Computed values

| Crystal | Space group | Case | Functional | Directionally averaged tensile surface stress [N/m] |
|---|---|---|---|---|
| TaW7 | P4/mmm | (101) surface, ending in half a plane of TaW over 2 W | r²SCAN | 2.7 |